## protonolysis reaction Al(C₂H₅)₂I(g) + HI(g) → Al(C₂H₅)I₂(g) + C₂H₆(g)
ωB97X-D3(BJ) results
Al-I distance (new bond in the first product): 2.45 Å
Al-I Mayer bond order (new bond in the first product): 1.23
Hirshfeld charge on the Al in the first product: 0.43 e
H-C distance (new bond in the second product): 1.10 Å
H-C Mayer bond order (new bond in the second product): 0.98